Ir(CH2CHCH2)(CO)3 on Ir(111) with 5.6 preadsorbed CO per nm², A = 1.61 nm²
functional: r2SCAN+rVV10//rev-vdW-DF2
remark: the same calculation in rev-vdW-DF2 missed its lab check on clean surfaces; a bond is so stretched that an adsorbate may be little more than its pieces; a ligand is bound by another atom than usual; an adsorbed state may be short-lived; it may split as it lands
change in E_ads with respect to the pristine surface (positive = less strongly bound): 0.64 eV